Simulation summary

formula; symmetry; theory; remark; ΔE_mix vs. Pmn21 Cu2HgGeS4 and Pmn21 Cu2HgGeTe4 [meV per atom]
orthorhombic Cu2HgGeTe2S2; Pmn21, no. 31; WC; doubtful: it includes the strain energy of another functional's geometry; 37.49